{"compound": "Mo self-diffusion along the Σ9 (114)[1-10] symmetric tilt grain boundary in bcc Mo", "method": "RPBE", "remark": "the same calculation in r2SCAN missed its lab check", "formation energy of the Mo vacancy [eV]": 1.57, "formation energy of the Mo self-interstitial [eV]": 1.47}